2H-MoS₂ (#194), sulfur-site nitrogen adjacent to a sulfur monovacancy (N_{S}–V_{S}), 2H polytype, at the measured lattice, charge 0, Cs but nearly C3v symmetry by r2SCAN => average distance between the defect N atom and 3 neighboring Mo atoms 1.934 Å, net spin magnetic moment 1 Bohr magnetons